| formula | system | method | remark | result |
|---|---|---|---|---|
| Si(100) (Fd-3m) with a BeO(10-10) (P6₃mc) overlayer | - | r2SCAN+rVV10 | - | interface separation work (W_sep) 0.93 J/m²; minimum atom–atom separation across the interface 1.84 angstrom; interfacial dipole step Δ_dip -1.41 eV |
| 4H SiC(10-10)/Cu₂CdGeS₄(110) (Pmn2₁) stack | - | r2SCAN+rVV10 with HSE06 band edges | - | Ev(SiC) - Ev(Cu₂CdGeS₄) -0.78 eV; Ec(SiC) - Ec(Cu₂CdGeS₄) 0.66 eV |
| interface between ScIr and AlGaN₂(0001) | - | r2SCAN | - | specific interfacial energy 1.21 J/m² |
| Ni(111) on MoO2(−101) (tugarinovite structure) | - | r2SCAN+rVV10 | this method failed its lab check | work of interfacial separation per unit area 1.83 J/m²; work of adhesion (capped at twice the metal surface energy) 1.83 J/m²; equilibrium contact angle 105 ° |
| LaAlO₃(110) (Pm-3m)/ZnSnF₆(01-12) (R-3) stack | - | r2SCAN+rVV10 with HSE06 band edges | - | Ev(LaAlO₃) - Ev(ZnSnF₆) 3.05 eV; Ec(LaAlO₃) - Ec(ZnSnF₆) 1.60 eV |
| TiO₂(100) (P4₂/mnm)/Ca₄P₂O(001) (I4/mmm) stack | - | r2SCAN+rVV10 with HSE06 band edges | - | Ev(TiO₂) - Ev(Ca₄P₂O) -2.73 eV; Ec(TiO₂) - Ec(Ca₄P₂O) -1.39 eV |
| In₀.₃₁₂₅Al₀.₆₈₇₅As₀.₃₁₂₅Sb₀.₆₈₇₅/Al₀.₁₂₅Ga₀.₈₇₅As₀.₃₇₅Sb₀.₆₂₅ heterostructure, coherently strained to (001)-oriented GaSb | - | HSE06 + spin-orbit coupling | - | Ec(Al₀.₁₂₅Ga₀.₈₇₅As₀.₃₇₅Sb₀.₆₂₅) - Ec(In₀.₃₁₂₅Al₀.₆₈₇₅As₀.₃₁₂₅Sb₀.₆₈₇₅) -0.601 eV; Ev(In₀.₃₁₂₅Al₀.₆₈₇₅As₀.₃₁₂₅Sb₀.₆₈₇₅) - Ev(Al₀.₁₂₅Ga₀.₈₇₅As₀.₃₇₅Sb₀.₆₂₅) -0.295 eV; computed energy gap of In₀.₃₁₂₅Al₀.₆₈₇₅As₀.₃₁₂₅Sb₀.₆₈₇₅ 1.338 eV; computed energy gap of Al₀.₁₂₅Ga₀.₈₇₅As₀.₃₇₅Sb₀.₆₂₅ 0.442 eV |
| KrF₂(112) (I4/mmm) with an Al₂O₃(100) (C2/m) overlayer | - | r2SCAN+rVV10 | - | interface separation energy 0.27 J/m²; closest atomic contact across the interface 1.98 angstrom; interface dipole (ID) 0.18 eV |
| interface between GdB₆ and GaN(0001) | - | r2SCAN with HSE06 band edges | this method failed its lab check; 4f levels left out | electron barrier height 0.70 eV; hole barrier height 2.45 eV |
| MgSe₀.₀₆₂₅S₀.₉₃₇₅/Mg₀.₇₅Hg₀.₂₅S heterostructure, coherently strained to (001)-oriented GaAs | - | HSE06 + spin-orbit coupling | - | Ec(Hg₀.₂₅Mg₀.₇₅S) - Ec(MgS₀.₉₃₇₅Se₀.₀₆₂₅) -0.992 eV; Ev(MgS₀.₉₃₇₅Se₀.₀₆₂₅) - Ev(Hg₀.₂₅Mg₀.₇₅S) -0.476 eV; computed energy gap of MgSe0.0625S0.9375 4.348 eV; computed energy gap of Mg0.75Hg0.25S 2.880 eV |
| interfacial Mn occupying Al or Ga lattice sites in the AlAs/GaAs(001) heterostructure | 1.56×10¹⁴ per cm² | HSE06 | - | energy for Ga-site substitution in the GaAs interior with respect to the main interfacial site -0.03 eV; relative energy E_rel at the gallium site in the 4th atomic plane of GaAs (main interface site as reference) 0.00 eV; energy at the Ga site in the second atomic layer of GaAs relative to the main interface site 0.02 eV; energy for Al-site substitution in the AlAs interior with respect to the main interfacial site 0.09 eV |
| TiCu on F-terminated diamond(110) | - | r2SCAN | - | specific interfacial energy -4.68 J/m² |